Calculations on rhombohedral perovskite LaCuO3 (+2.4% uniaxial strain along [11-20]) with r2SCAN yield a min. optical phonon freq. at Γ (imag. as negative) of 70.34 cm⁻¹. With MACE-MPA-0 (machine-learned potential), we obtain for WRu2Ni (space group P4/mmm) (-2% uniaxial strain along [001]) an E_strain of 3.926 meV/atom and a uniaxial normal stress (compression negative) of -4.716 GPa. With PBEsol+DMFT, we obtain for MoNb2W3 (space group P4/mmm) a maximum long-time d-shell magnetic moment in the paramagnetic phase of 0.037 μB, a largest instantaneous d-shell magnetic moment of 1.719 μB and a ratio of the quasiparticle effective mass to the band mass of 1.032. Calculations on W3Mo3Al2C4 (space group P-3m1) with PBEsol yield an enthalpy of formation of -0.01 eV atom⁻¹. Calculations on W4C3 (space group R3m) with r2SCAN yield a density of states within about 0.2 eV of the Fermi energy of 0.458 states/eV per atom. With PBEsol, we obtain for Li2AuAs (space group P63/mmc) (remark: without LO-TO splitting) a highest Γ-point phonon frequency of 418 cm⁻¹. Calculations on Mg3ZnSe4 (space group Amm2) with r2SCAN+D4 yield a relative permittivity ε_r (electronic contribution, averaged over directions) of 4.506 and an isotropically averaged refractive index n(λ → ∞) of 2.123. With r2SCAN, we obtain for Nb6AlSn (space group Pm-3) a volume per atom of 18.0 Å³/atom.